First-principles data

InGaZnO4 (amorphous, low density, 5.24 g/cm³), O atom (bonded to 3 In and 1 Ga; to 2 In and 1 Ga without the defect; 2.66 Å from the defect) at an O vacancy holding two H (charge +2; as one H on metal and a hydroxyl; the missing O was bonded to 2 In and 1 Ga; nearest metals Ga at 1.8 Å, In at 2.3 Å, In at 2.4 Å, Ga at 3.2 Å and In at 3.4 Å); HSE06 on r²SCAN geometries (remark: such values missed their lab check; a learned potential made the glass; the sign means little, as η is near 1); ¹⁷O C_Q 2.90 MHz